Computed values

At the r2SCAN, harmonic level, Tb<sub>4</sub>PtZn<sub>3</sub> (P4/mmm) shows a highest zone-centre mode frequency from r²SCAN, neglecting LO–TO splitting of 140 cm-1, a frequency of the leading phonon instability in r²SCAN (negative, 0 if no mode is unstable) of -13 cm-1, a lowest Γ-point optical phonon frequency (r2SCAN, negative if imaginary) of 47 cm-1, a highest r2SCAN phonon frequency of 150 cm-1 and a r2SCAN frequency of the softest cell-doubling mode (imaginary shown as negative) of -13 cm-1.

According to r2SCAN, harmonic, Au<sub>3</sub>Cd<sub>5</sub> (I4/mcm) has a highest zone-centre mode frequency from r²SCAN, neglecting LO–TO splitting of 216 cm-1, a frequency of the leading phonon instability in r²SCAN (negative, 0 if no mode is unstable) of -7 cm-1, a lowest Γ-point optical phonon frequency (r2SCAN, negative if imaginary) of 25 cm-1, a highest r2SCAN phonon frequency of 216 cm-1 and a r2SCAN frequency of the softest cell-doubling mode (imaginary shown as negative) of -7 cm-1.

According to r2SCAN, harmonic, Pb<sub>2</sub>YSbO<sub>6</sub> (Fm-3m) has a highest zone-centre mode frequency from r²SCAN, neglecting LO–TO splitting of 806 cm-1, a frequency of the leading phonon instability in r²SCAN (negative, 0 if no mode is unstable) of -175 cm-1, a lowest Γ-point optical phonon frequency (r2SCAN, negative if imaginary) of -175 cm-1, a highest r2SCAN phonon frequency of 806 cm-1, a r2SCAN frequency of the softest cell-doubling mode (imaginary shown as negative) of -167 cm-1 and a r2SCAN ω<sub>tilt</sub> of the octahedra (imaginary shown as negative) of -175.1 cm-1.

According to r2SCAN, harmonic, ZrFe<sub>4</sub>P<sub>2</sub> (P4<sub>2</sub>/mnm) has a highest zone-centre mode frequency from r²SCAN, neglecting LO–TO splitting of 412 cm-1, a frequency of the leading phonon instability in r²SCAN (negative, 0 if no mode is unstable) of -57 cm-1, a lowest Γ-point optical phonon frequency (r2SCAN, negative if imaginary) of 74 cm-1, a highest r2SCAN phonon frequency of 432 cm-1 and a r2SCAN frequency of the softest cell-doubling mode (imaginary shown as negative) of 49 cm-1.

At the r2SCAN, harmonic level, MgTi<sub>5</sub>O<sub>11</sub> (Pnma) shows a highest zone-centre mode frequency from r²SCAN, neglecting LO–TO splitting of 933 cm-1, a frequency of the leading phonon instability in r²SCAN (negative, 0 if no mode is unstable) of -86 cm-1, a lowest Γ-point optical phonon frequency (r2SCAN, negative if imaginary) of -74 cm-1, a highest r2SCAN phonon frequency of 937 cm-1 and a lowest cell-doubling phonon frequency calculated with r²SCAN (doubled primitive cell, imaginary modes negative) of -85.8 cm-1.